Computed values

| Formula | Case | Theory | Remark | O K-edge XANES onset shift (same atom, with defect minus without) [eV] | Shift of the intensity-weighted mean energy of the O K-edge absorption vs. the same atom with the defect absent [eV] |
|---|---|---|---|---|---|
| low-density a-InGaZnO4 (ρ = 5.24 g/cm³) | O atom (of a hydroxyl; neighbours In at 2.17 Å (which has 6 O), In at 2.17 Å (6 O); H at 0.973 Å; 0.97 Å from the defect) at interstitial H (charge +1; as a hydroxyl; nearest metals In at 2.4 Å, In at 2.6 Å, Ga at 2.9 Å, Ga at 3.0 Å and Zn at 3.2 Å) | r2SCAN with half a core hole | such values missed their lab check; a learned potential made the glass | 2.02 | 1.04 |
| amorphous InZnO_x (In/Zn = 2/1) | O atom (of a hydroxyl; neighbours In at 2.16 Å (which has 6 O), In at 2.17 Å (5 O), In at 2.33 Å (5 O); H at 0.990 Å; 0.99 Å from the defect) at interstitial H (charge +1; as a hydroxyl; nearest metals In at 2.6 Å, In at 2.6 Å, In at 2.7 Å, Zn at 2.8 Å and Zn at 2.9 Å) | r2SCAN with half a core hole | such values missed their lab check; a learned potential made the glass | 2.26 | 1.48 |
| amorphous In-Ga oxide (In:Ga = 1:1) | O atom (neighbours Ga at 1.90 Å (which has 3 O), In at 2.10 Å (6 O), In at 2.17 Å (6 O); 2.13 Å from the defect) at an O vacancy (charge 0; the missing O was bonded to 1 In and 2 Ga; nearest metals Ga at 1.5 Å, Ga at 1.7 Å, In at 2.3 Å, In at 3.5 Å and In at 3.6 Å) | r2SCAN with a full core hole | such values missed their lab check; a learned potential made the glass | -1.01 | -0.19 |
| amorphous InGaO_x (In/Ga = 1/2) | O atom (neighbours Ga at 1.78 Å (which has 4 O), In at 1.97 Å (4 O); 2.92 Å from the defect) at an O vacancy (charge 0; the missing O was bonded to 2 In and 1 Ga; nearest metals In at 1.8 Å, Ga at 1.8 Å, In at 2.5 Å, Ga at 3.6 Å and Ga at 3.6 Å) | r2SCAN with half a core hole | such values missed their lab check; a learned potential made the glass | -0.34 | 0.06 |
| amorphous In-Ga-Zn oxide (In:Ga:Zn = 3:2:1) | O atom (neighbours Ga at 1.90 Å (which has 4 O), In at 2.28 Å (5 O), In at 2.34 Å (6 O), In at 2.35 Å (5 O); 2.48 Å from the defect) at an O vacancy (charge 0; the missing O was bonded to 4 In; nearest metals In at 1.7 Å, In at 2.1 Å, In at 2.1 Å, In at 2.3 Å and Ga at 3.3 Å) | r2SCAN with half a core hole | such values missed their lab check; a learned potential made the glass | -0.60 | -0.27 |
| a-InGaZnO (In:Ga:Zn = 1:4:1) | O atom (neighbours Ga at 1.87 Å (which has 4 O), Zn at 1.93 Å (4 O), In at 2.23 Å (6 O); 1.43 Å from the defect) at an O vacancy (charge +2; the missing O was bonded to 2 Ga and 1 Zn; nearest metals Zn at 2.0 Å, Ga at 2.3 Å, Ga at 2.6 Å, In at 3.0 Å and Ga at 3.7 Å) | LAK with a full core hole on r2SCAN geometries | such values missed their lab check; a learned potential made the glass; includes a lasting rearrangement of the glass | 0.29 | -0.71 |
| amorphous InZnO_x (In/Zn = 5/1) | O atom (neighbours In at 2.10 Å (which has 5 O), In at 2.14 Å (5 O), In at 2.19 Å (5 O); 3.18 Å from the defect) at an O vacancy (charge +2; the missing O was bonded to 3 In; nearest metals In at 2.3 Å, In at 2.5 Å, In at 3.2 Å, In at 3.6 Å and In at 3.7 Å) | r2SCAN with a full core hole | such values missed their lab check; a learned potential made the glass; includes a lasting rearrangement of the glass | -0.64 | 0.36 |
| amorphous InGaO_x (In/Ga = 1/5) | O atom (of a hydroxyl; neighbours Ga at 1.88 Å (which has 4 O), In at 2.14 Å (6 O); H at 0.973 Å; 0.97 Å from the defect) at interstitial H (charge +1; as a hydroxyl; nearest metals Ga at 2.4 Å, Ga at 2.6 Å, In at 2.7 Å, Ga at 2.9 Å and Ga at 3.6 Å) | LAK with a full core hole on r2SCAN geometries | such values missed their lab check; a learned potential made the glass | 1.64 | 0.71 |
| a-InGaZnO (In:Ga:Zn = 1:2:1) | O atom (neighbours Ga at 1.85 Å (which has 4 O), Ga at 1.95 Å (4 O), Ga at 1.97 Å (4 O); 2.09 Å from the defect) at an O vacancy (charge +2; the missing O was bonded to 2 Ga and 1 Zn; nearest metals Ga at 1.9 Å, Zn at 2.3 Å, Ga at 2.6 Å, Zn at 3.2 Å and Zn at 3.2 Å) | LAK with a full core hole on r2SCAN geometries | such values missed their lab check; a learned potential made the glass | -0.79 | -0.27 |
| amorphous InZnO_x (In/Zn = 1/3) | O atom (neighbours Zn at 1.90 Å (which has 3 O), Zn at 2.01 Å (4 O), Zn at 2.02 Å (4 O), Zn at 2.04 Å (4 O); 2.41 Å from the defect) at an O vacancy (charge +2; the missing O was bonded to 4 Zn; nearest metals Zn at 1.9 Å, Zn at 2.1 Å, Zn at 2.4 Å, Zn at 2.9 Å and Zn at 2.9 Å) | LAK with a full core hole on r2SCAN geometries | such values missed their lab check; a learned potential made the glass | 0.00 | -0.09 |
| amorphous GaZnO_x (Ga/Zn = 1/2) | O atom (neighbours Ga at 1.86 Å (which has 4 O), Zn at 2.02 Å (3 O), Zn at 2.03 Å (5 O), Zn at 2.15 Å (4 O); 2.67 Å from the defect) at an O vacancy (charge 0; the missing O was bonded to 1 Ga and 3 Zn; nearest metals Zn at 1.5 Å, Ga at 1.7 Å, Zn at 2.2 Å, Zn at 2.2 Å and Zn at 3.3 Å) | LAK with a full core hole on r2SCAN geometries | such values missed their lab check; a learned potential made the glass | -0.66 | -0.10 |